With r2SCAN, we obtain for MnPd4Pt in C2/m, monoclinic (remark: not the ground state) a Poisson's ratio (Hill average) of 0.348, a longitudinal speed of sound in a polycrystal of 4.592 km/s, a transverse speed of sound in a polycrystal of 2.215 km/s and an elastic Debye temperature of 300.9 K.

With SOGGA, we obtain for the point defect Sn_Al (site 1 of 3) in Hf2CoAl8 in Cmmm, orthorhombic (1 in 24) a density of states within about 0.4 eV of the Fermi level of 0.388 states/eV per atom.